Calculated properties

crystal & symmetry & method & smallest first-neighbour distance of thallium [Å] & longest Tl–X distance (X = first-shell neighbor) [Å] \\
\hline
LiTl2Bi3Se6 & C2/m & PBE & 3.198 & 3.238 \\